DFT results

## ZnSiS3 (C2221, orthorhombic), temperature: 300
Boltzmann equation in r2SCAN+rVV10 results
r²SCAN+rVV10 κ_l,avg at room temperature: 9.6 W/m·K
r2SCAN BTE phonon thermal conductivity κ_ph in the direction of poorest heat conduction at room temperature: 6.85 W/m·K
lattice thermal conductivity anisotropy ratio κ_max/κ_min at room temperature (BTE, r2SCAN): 1.70
average phonon linewidth-to-frequency ratio at room temperature from the Boltzmann transport equation with r2SCAN: 1.19 %
off-diagonal fraction κ_OD/κ_L at room temperature (BTE, r2SCAN): 0.90 %